Simulation summary

Sc2ZrC2Bi2 (R-3m, #166); r2SCAN+D4; exfoliation energy: 19.6 meV/Å^2
TlCaF5·H2O (Cm, #8); r2SCAN+rVV10; exfoliation energy: 84.8 meV/Å^2